First-principles data

L11 NiCu
functional: GGA-PBEsol
volume: 10.8 Å³/atom

3R-AgInO2
functional: r2SCAN+rVV10
bulk modulus: 132 GPa